With DFT-PBE, we obtain for cubic Cs4SnS4 in P-43m, #215 a formation enthalpy of -1.00 eV per atom.
With WC, we obtain for monoclinic Al4SbN3 in Cm, #8 (remark: doubtful: it includes the strain energy of another functional's geometry) a formation enthalpy of -0.71 eV per atom.
Calculations on monoclinic KNbCl6 in P21, #4 with revPBE (remark: doubtful: it includes the strain energy of another functional's geometry) yield a formation enthalpy of -1.43 eV per atom.
Calculations on Hf3Bi2S3 in P-62m with DFT (LDA) (remark: doubtful: it includes the strain energy of another functional's geometry) yield a formation enthalpy of -0.91 eV per atom.
With WC, we obtain for TaTi3Si4 in Pmmm (remark: doubtful: it includes the strain energy of another functional's geometry) a formation enthalpy of -0.52 eV per atom.
Calculations on VMoN2 in P-6m2 with WC (remark: doubtful: it includes the strain energy of another functional's geometry) yield a formation enthalpy of -0.92 eV per atom.
With PET-OMat-S (machine-learned potential), we obtain for monoclinic Nb3Co3SnGeSi2 in Pm, #6 a formation enthalpy of -0.30 eV per atom.
Calculations on tetragonal ordered SrZr0.5Ti0.5O3 in I4/m, #87 with optB86b-vdW (remark: doubtful: it includes the strain energy of another functional's geometry) yield a formation enthalpy of -3.48 eV per atom.
With PBE+D3(BJ), we obtain for hexagonal ordered SnS0.5Se1.5 in P-6m2, #187 (remark: doubtful: it relaxed to a cell whose proportions differ from the given one's by over 8%) a formation enthalpy of -0.19 eV per atom.
Calculations on hexagonal ScNbInC in P-6m2, #187 with DFT-PBE (remark: doubtful: it includes the strain energy of another functional's geometry) yield a formation enthalpy of -0.57 eV per atom.
Calculations on Pb2ZrTiO6 in Fm-3m with DFT (LDA) (remark: doubtful: it includes the strain energy of another functional's geometry) yield a formation enthalpy of -2.67 eV per atom.
With DFT-r2SCAN, we obtain for rhombohedral TiS in R-3m, #166 (remark: doubtful: it includes the strain energy of another functional's geometry) a formation enthalpy of -1.51 eV per atom. Measurements on TiS (NiAs type, P63/mmc) find a formation enthalpy of -271.96 kJ/mol (298 K).